Computed values

DFT (r2SCAN) run on vanadium chromium manganese silicide (V2CrMnSi) (space group Cm, No. 8), (112) slab finished: γ_surf = 2.39 J m-2